First-principles data

Ba3Nb4O12 (Im-3m), neutral Nb vacancy, 38-atom cell, from the pure elements; SevenNet-l3i5 (machine-learned potential); E_f 5.98 eV
Hf₃Ti₂VN₆ (P3m1), neutral Vac_Ti (site 2 of 2), supercell size: 48 atoms, reference: pure elements; r²SCAN (remark: doubtful: the cells may differ in a second way, such as a distortion that only some of them made, so their differences needn't come from the stated change); E_f 3.14 eV
Hf₅Ga₂Sb (Fmmm), neutral V_Ga, supercell size: 32 atoms, reference: pure elements; HSE (remark: doubtful: it includes the strain energy of another functional's geometry); E_f 2.82 eV
ScAuGa (P-6m2), neutral Au_Ga, supercell size: 36 atoms, reference: pure elements; r²SCAN (remark: doubtful); E_f 0.34 eV
SrLa5In6 (Immm), neutral Sr-on-La antisite (site 2 of 3), 24-atom cell, from the pure elements; PET-OMat-S (machine-learned potential); E_f 0.30 eV
Zr₇C₂N₅ (P-1), neutral Hᵢ, supercell size: 28 atoms, reference: pure elements; r²SCAN; E_f 1.42 eV
BaMgAuZn (R3m), neutral V_Au, supercell size: 32 atoms, reference: pure elements; r²SCAN; E_f 1.95 eV
Ta₄MoS₃Se₇ (R3m), neutral V_S (site 3 of 3), supercell size: 45 atoms, reference: pure elements; PET-OMat-S (machine-learned potential) (remark: doubtful: it includes the strain energy of another functional's geometry); E_f 3.44 eV
Sn₈Ge₇Si (P3m1), neutral Snᵢ, supercell size: 48 atoms, reference: pure elements; optB88-vdW (remark: doubtful: it includes the strain energy of another functional's geometry); E_f 1.43 eV
MoPtNi₂ (Pnma), neutral V_Ni (site 1 of 2), supercell size: 32 atoms, reference: pure elements; GGA-PBEsol; E_f 1.69 eV
BaGeAs₂O₈ (C2/m), neutral V_As, supercell size: 36 atoms, reference: pure elements; AM05 (remark: doubtful: it includes the strain energy of another functional's geometry); E_f 8.03 eV
V₇Al (Cmmm), neutral Vac_Al, Al-rich limit, 32-atom supercell; GGA-PBEsol; E_f 3.20 eV
Zr₅Al₂Sb (Fmmm), neutral V_Al, supercell size: 32 atoms, reference: pure elements; LAK (remark: doubtful: it includes the strain energy of another functional's geometry); E_f 2.41 eV
BiTeO₄ (Cc), neutral V_Te (3-fold site), supercell size: 24 atoms, reference: pure elements; GGA-PBEsol; E_f 6.03 eV
Zn₆S₄SeTe (Cm), neutral V_S (site 3 of 4), supercell size: 36 atoms, reference: pure elements; GGA-PBEsol; E_f 3.48 eV
MgZn₃O₄ (I4/mmm), neutral V_Mg, supercell size: 40 atoms, reference: pure elements; r²SCAN; E_f 7.45 eV
Sr₂TiTaO₆ (Fm-3m), neutral Nᵢ, supercell size: 30 atoms, reference: pure elements; GGA-PBEsol; E_f 7.14 eV
GaAl3As3Sb (Pmm2), neutral F interstitial, 32-atom cell, from the pure elements; GGA-PBEsol; E_f -2.91 eV
CsNiF₃ (R3m), neutral V_Cs (site 1 of 2), supercell size: 30 atoms, reference: pure elements; GGA-PBEsol; E_f 4.60 eV
Si₇C (I-42m), neutral Cᵢ, Si-rich limit, 32-atom supercell; SOGGA; E_f 1.90 eV
Ge₇S₃Se₄ (Cm), neutral Se_S (site 1 of 3), supercell size: 42 atoms, reference: pure elements; HSE (remark: doubtful: it includes the strain energy of another functional's geometry); E_f 0.03 eV
Cd₂HgS₂Se (I-4m2), neutral Hg_Cd, supercell size: 30 atoms, reference: pure elements; SCAN+rVV10 (remark: doubtful: it includes the strain energy of another functional's geometry); E_f 1.10 eV
Ba4Bi2O (P21/m), neutral Cu interstitial, 28-atom cell, from the pure elements; r²SCAN+D3(BJ) (remark: doubtful); E_f 1.60 eV
Li2TeI6, neutral Li vacancy in a sheet, 63-atom cell, from the pure elements; DFT-LDA (remark: doubtful: it includes the strain energy of another functional's geometry); E_f 3.65 eV
ZrMn₆AlSn₅ (P-6m2), neutral Zr_Sn (site 1 of 4), supercell size: 39 atoms, reference: pure elements; SOGGA (remark: doubtful: it includes the strain energy of another functional's geometry); E_f 0.10 eV
Ni3InSnSe2 (R-3m), neutral Sn vacancy, 28-atom cell, from the pure elements; optB88-vdW (remark: doubtful: it includes the strain energy of another functional's geometry); E_f 1.38 eV
Hf5Ga2C3 (P-1), neutral Hf interstitial, 30-atom cell, from the pure elements; HSE (remark: doubtful: it includes the strain energy of another functional's geometry); E_f 2.14 eV
YSc₄Ir₅ (P4/mmm), neutral Sc_Y, supercell size: 40 atoms, reference: pure elements; r²SCAN; E_f -0.49 eV
CsGeBrI₂ (P1), neutral V_Ge, supercell size: 30 atoms, reference: pure elements; MACE-MPA-0 (machine-learned potential); E_f 1.21 eV
Rb2Co2NiS4 (Fmmm), neutral Ni-on-Co antisite, 36-atom cell, from the pure elements; vdW-DF2 (remark: doubtful: it includes the strain energy of another functional's geometry); E_f -0.09 eV
MnIn2SnO6 (R3), neutral Mn vacancy, 40-atom cell, from the pure elements; r²SCAN; E_f 4.17 eV
WNi₂ (P6/mmm), neutral W_Ni, Ni-rich limit, 36-atom supercell; r²SCAN; E_f 1.82 eV